Computed values

At the DFT (PBE) level, Mg5In (space group P-62m) (-1.5% uniaxial strain along [0001]) (remark: doubtful) shows a density of states within about 0.2 eV of the Fermi level of 0.425 states/eV per atom.
In the lab, Mn2Sb (Cu2Sb type, P4/nmm) shows an ordered moment of 2.13 μB (for Mn, site M(I)). At the DFT (r2SCAN) level, Mn2Sb (space group P4/nmm) (ferromagnetic order) shows a density of states within about 0.2 eV of the Fermi level of 0.718 states/eV per atom, a spin polarisation near the Fermi level of -15.59 % and a largest spin moment on one atom of 3.597 μB.
According to revTPSS, NbVO4 (space group Cmmm) (lattice parameters set to TaNbO4 values) has a density of states within about 0.2 eV of the Fermi level of 0.402 states/eV per atom, a spin polarisation near the Fermi level of 72.33 % and a largest spin moment on one atom of 1.521 μB.
According to DFT (PBE), InYN2 (space group P4/mmm) (remark: doubtful) has a density of states within about 0.2 eV of the Fermi level of 0.034 states/eV per atom.
According to WC, Ni2Pt (space group I4/mmm) has a density of states within about 0.2 eV of the Fermi level of 1.624 states/eV per atom, a mean Fermi velocity of 2.796 10⁵ m/s, a spin polarisation near the Fermi level of -68.90 % and a largest spin moment on one atom of 0.721 μB.
At the rVV10 level, GeSb2Se2Te2 (space group R-3m) (remark: doubtful) shows a density of states within about 0.2 eV of the Fermi level of 0.072 states/eV per atom.
According to DFT (PBEsol), RhCo7 (space group C2/m) (+2% uniaxial strain along [001], other dimensions held) has a density of states within about 0.2 eV of the Fermi level of 1.238 states/eV per atom, a spin polarisation near the Fermi level of -62.83 %, a largest spin moment on one atom of 1.748 μB, an energy relative to the unstrained cell of 5.144 meV/atom and a uniaxial stress, positive in tension of 7.712 GPa.
At the DFT (r2SCAN) level, a sheet of MoReS4 shows a density of states within about 0.2 eV of the Fermi level of 0.523 states/eV per atom.
At the DFT (r2SCAN) level, Al2BiTiO6 (space group R32) shows a density of states within about 0.2 eV of the Fermi level of 0.293 states/eV per atom, a spin polarisation near the Fermi level of 100 % and a largest spin moment on one atom of 0.766 μB.
At the DFT (PBE) level, NiAsSe (space group Immm) (lattice parameters set to NiAsTe values) shows a density of states within about 0.2 eV of the Fermi level of 0.660 states/eV per atom.
According to DFT (PBE), B1 AlAs (-3% biaxial strain parallel to (001)) has a density of states within about 0.2 eV of the Fermi level of 0.355 states/eV per atom, a mean Fermi velocity of 7.422 10⁵ m/s and a mean in-plane stress, positive in tension of -6.531 GPa.
At the DFT (PBE) level, Sn3Ag2Au (space group Fmm2) (remark: doubtful) shows a density of states within about 0.2 eV of the Fermi level of 0.368 states/eV per atom.